Calculated properties

According to rev-vdW-DF2, an ordered monolayer of the phosphonic acid C8H19O3P (R-PO(OH)2 → RPO3H* + ½ H2, R = octyl) on pristine Mo(110) (1-molecule cell, 4.77 molecules/nm²) (remark: this kind of calculation missed its lab check) has a monolayer thickness (from the uncoated surface's top atom to the molecules', not counting H) of 11.6 Å. At the rev-vdW-DF2 level, an ordered monolayer of the aminosilane C12H29NSi (O-H* + R-SiMe2(NMe2) → O-SiMe2R* + HNMe2, R = octyl) on (0001)-oriented α-Al2O3 with a hydroxylated surface (15.3 bridging OH sites/nm²) (2-molecule cell, 2.56 molecules/nm²) (remark: this kind of calculation missed its lab check) shows a monolayer thickness (from the uncoated surface's top atom to the molecules', not counting H) of 9.9 Å. According to rev-vdW-DF2, an ordered monolayer of the carboxylic acid C13H26O2 (R-COOH → RCOO* + H*, R = dodecyl, H* on a surface anion) on bare monoclinic HfO2(-111) (2.29 molecules per nm², 1 per cell) (remark: this kind of calculation missed its lab check) has a monolayer thickness (from the uncoated surface's top atom to the molecules', not counting H) of 7.8 Å. According to rev-vdW-DF2, an ordered monolayer of the carboxylic acid C9H18O2 (R-COOH → RCOO* + ½ H2, R = octyl) on bare Cu(100) (4.51 molecules per nm², 2 per cell) (remark: this kind of calculation missed its lab check) has a monolayer thickness (from the uncoated surface's top atom to the molecules', not counting H) of 10.4 Å.